Computed values

In-Ga-Zn oxide (amorphous, 1:1:2 metal atomic ratio), O atom (bonded to 2 In, 1 Ga and 1 Zn at 2.00 to 2.28 Å), pristine, quenched model 6
functional: HSE06 on r²SCAN geometries
remark: such values missed their lab check; a learned potential made the glass
C_Q(¹⁷O): 2.33 MHz

bare W(110), (cyclopentadienyl)tris(dimethylamido)hafnium adsorbed on a full inhibitor layer of aniline (bound by aniline → C6H6N* + ½ H2; 2.0 per nm²), less one molecule per cell,, 1.48 nm² cell, gas at 10 Pa
functional: transition-state theory on r²SCAN+rVV10
remark: not checked against measurements; with estimated vibrations
log10 of the equilibrium fractional coverage by the intact molecule at 250 °C, ignoring reactions: 0.0

aluminum oxide (R3̄c), corundum phase, (112̄0) biaxial tension, equal in-plane strains, relaxed along the plane normal
functional: r2SCAN
stiffness of the softest long-wavelength acoustic mode at 6% biaxial strain: 58.2 GPa
stiffness of the softest long-wavelength acoustic mode at 8% biaxial strain: 16.2 GPa

InGaZnO₄ with an amorphous structure, O atom (bonded to 2 In and 1 Ga; 3.34 Å from the defect) at interstitial H (charge +1; as a hydroxyl; nearest metals Ga at 2.5 Å, In at 2.7 Å, In at 2.8 Å, Ga at 3.1 Å and In at 3.1 Å)
functional: LAK on r²SCAN geometries
remark: such values missed their lab check; a learned potential made the glass
C_Q(¹⁷O): 4.93 MHz

previously adsorbate-free (110) face of InP loaded with 4.1 HBr per square nanometer, reaction HBr(g) → HBr(surface, split or whole), surface unit cell of 1.47 nm²
functional: rev-vdW-DF2//r²SCAN+rVV10
remark: r2SCAN+rVV10 missed its lab check on metals
average ΔE of reaction over the coverage range from zero to the present coverage: -1.72 eV
average ΔE of reaction over the coverage range from 2.0 per nm² to the present coverage: -1.76 eV

hexafluoroacetylacetone (enol) adsorbed on bare Mo(110), intact molecule, surface coverage 0.89 nm^-2
functional: r²SCAN+rVV10
remark: this method missed its lab check
adsorption energy E_ads (negative = exothermic): -3.65 eV

bare β-Ga2O3(010), N atom (in C2H6N; bonded to 2 C, and to 2 Ga of the surface) of the adsorbed product of the step SiMe3(NMe2) → SiMe3* + NMe2*, coverage 0.73 per nm²
functional: PBEsol ΔSCF on r²SCAN+rVV10 geometries
remark: not checked against measurements; the surface is metastable, as it has a lower form; the product may have lower forms
N 1s CLS (reference: N bonded to 2 C and 1 Si in gaseous TMSDMA): 1.18 eV

c-boron nitride, Ru interstitial, chemical potentials referenced to the elemental phases
functional: r²SCAN with HSE06 band edges
remark: a lower state may be missing; an unsure finite-size correction; not checked against measurements
defect formation energy with EF halfway between the VBM and CBM: 17.50 eV
lowest-formation-energy charge state at midgap: 2 e